At the DFT (PBEsol) level, FeNiSi₂ (space group Pmn2₁, no. 31) shows a maximum distance from Si to its first-shell neighbors of 2.576 Å.

At the DFT (PBEsol) level, GeSiCSn (space group Pmn2₁, no. 31) shows a maximum distance from Si to its first-shell neighbors of 1.877 Å.

According to DFT (PBEsol), NbTi₃Si₂Ge₂ (space group Pmmm, no. 47) (uniaxial strain ∥ [010]: +1.5%) has a maximum distance from Si to its first-shell neighbors of 2.947 Å and an average transverse strain of -0.309 %.

According to DFT (PBE), CoNi3Si8 (space group C2/m) (-0.75% biaxial strain in the (010) plane) has a maximum distance from Si to its first-shell neighbors of 2.708 Å and a (010) out-of-plane strain of 0.590 %.

At the DFT (PBE) level, Sn₂Ge₃SiN₈ (space group C2, no. 5) ((001) biaxial strain, ε = +1.2%) shows a maximum distance from Si to its first-shell neighbors of 1.779 Å and a (001) out-of-plane strain of -0.764 %.

At the DFT (PBE) level, Mo₁₀Ge₃Si₃ (space group Fmm2, no. 42) (uniaxial strain ∥ [100]: -3.6%) shows a maximum distance from Si to its first-shell neighbors of 2.746 Å and an average transverse strain of 0.941 %.

According to DFT (PBEsol), Si₅Ge₇ (space group Cm, no. 8) (under 2 GPa) has a maximum distance from Si to its first-shell neighbors of 2.398 Å and a volumetric strain of -2.338 %.

According to DFT (PBEsol), SnGe4Si (space group Imm2) has a maximum distance from Si to its first-shell neighbors of 2.565 Å.

At the DFT (PBEsol) level, NbTi₃Si₈ (space group Pmm2, no. 25) (uniaxial strain ∥ [100]: +1%) shows a maximum distance from Si to its first-shell neighbors of 3.073 Å and an average transverse strain of -0.277 %.

According to DFT (PBE), Co4HfZrSi4 (space group C2/m) (+2% biaxial strain in the (100) plane) has a maximum distance from Si to its first-shell neighbors of 2.336 Å and a (100) out-of-plane strain of -1.605 %.

According to DFT (PBEsol), Si₄CGe₃ (space group Amm2, no. 38) (uniaxial strain ∥ [010]: -1.6%) has a maximum distance from Si to its first-shell neighbors of 2.307 Å and an average transverse strain of 0.407 %.

At the DFT (PBEsol) level, MnP-type NiSi (space group Pnma) (at 2.5 GPa) shows a maximum distance from Si to its first-shell neighbors of 2.647 Å and a volumetric strain of -1.336 %.

At the DFT (PBEsol) level, TiNbSi₄ (space group F222, no. 22) shows a maximum distance from Si to its first-shell neighbors of 3.237 Å.

According to DFT (r2SCAN), GeSi₂O₆ (space group C222, no. 21) (uniaxial strain ∥ [100]: -1%) has a maximum distance from Si to its first-shell neighbors of 1.611 Å and an average transverse strain of 0.351 %.

At the DFT (PBEsol) level, SiC₃ (space group Imm2, no. 44) shows a maximum distance from Si to its first-shell neighbors of 1.922 Å.

According to DFT (PBEsol), Sn₄SiGe₃ (space group Cm, no. 8) ((001) biaxial strain, ε = -3%) has a maximum distance from Si to its first-shell neighbors of 2.563 Å and a (001) out-of-plane strain of 2.358 %.

At the DFT (r2SCAN) level, NbW₂MoSi₈ (space group Cmmm, no. 65) ((100) biaxial strain, ε = -3%) shows a maximum distance from Si to its first-shell neighbors of 2.636 Å and a (100) out-of-plane strain of 1.016 %.

At the DFT (PBE) level, Pd₃Co₅Si₈ (space group Cm, no. 8) (uniaxial strain ∥ [100]: +1%) shows a maximum distance from Si to its first-shell neighbors of 2.695 Å and an average transverse strain of -0.358 %.

At the DFT (PBE) level, BaHfInSi₂ (space group Cmmm, no. 65) shows a maximum distance from Si to its first-shell neighbors of 2.831 Å.

At the DFT (PBE) level, silica (space group Pna2₁, no. 33) ((001) biaxial strain, ε = -1.5%) shows a maximum distance from Si to its first-shell neighbors of 1.628 Å and a (001) out-of-plane strain of 0.157 %.

According to DFT (PBEsol), Ge₂Si (space group C2/m, no. 12) ((010) biaxial strain, ε = -0.5%) has a maximum distance from Si to its first-shell neighbors of 2.412 Å and a (010) out-of-plane strain of 0.246 %.

At the DFT (PBE) level, SnSiO4 (space group C2221) (+1.6% uniaxial strain along [100]) shows a maximum distance from Si to its first-shell neighbors of 1.643 Å and an average transverse strain of -0.349 %.

According to DFT (PBEsol), W2MoSi6 (space group C222) (-1% uniaxial strain along [001]) has a maximum distance from Si to its first-shell neighbors of 2.683 Å and an average transverse strain of 0.278 %.

At the DFT (PBEsol) level, SnSi₃O₈ (space group Immm, no. 71) ((010) biaxial strain, ε = -1.5%) shows a maximum distance from Si to its first-shell neighbors of 1.927 Å.

According to DFT (PBE), high-temperature clinoenstatite (magnesium metasilicate) (space group C2/c, no. 15) ((001) biaxial strain, ε = +1.5%) has a maximum distance from Si to its first-shell neighbors of 1.681 Å and a (001) out-of-plane strain of -0.888 %.

According to DFT (PBEsol), SnSi₃CGe₃ (space group Cm, no. 8) ((001) biaxial strain, ε = +1.5%) has a maximum distance from Si to its first-shell neighbors of 2.401 Å and a (001) out-of-plane strain of -1.000 %.

At the DFT (PBEsol) level, Ba2Si3Ge (space group Imm2) (+1.5% uniaxial strain along [010]) shows a maximum distance from Si to its first-shell neighbors of 2.543 Å and an average transverse strain of -0.431 %.

According to DFT (PBE), HgSiO₃ (space group C2/m, no. 12) (under 4 GPa) has a maximum distance from Si to its first-shell neighbors of 1.874 Å and a volumetric strain of -4.493 %.

According to DFT (PBEsol), HfWTi₂Si₄ (space group Pm, no. 6) (uniaxial strain ∥ [100]: -0.8%) has a maximum distance from Si to its first-shell neighbors of 2.807 Å and an average transverse strain of 0.235 %.

According to DFT-LDA, Si2GeSn (space group Pmm2) has a maximum distance from Si to its first-shell neighbors of 2.543 Å.

At the DFT-LDA level, RuCoNi₂Si₈ (space group P2/m, no. 10) ((001) biaxial strain, ε = -2%) shows a maximum distance from Si to its first-shell neighbors of 2.937 Å and a (001) out-of-plane strain of 1.883 %.

At the DFT (PBEsol) level, TaTi₃Si₃Ge (space group Pmm2, no. 25) ((001) biaxial strain, ε = +2.4%) shows a maximum distance from Si to its first-shell neighbors of 2.964 Å and a (001) out-of-plane strain of -2.418 %.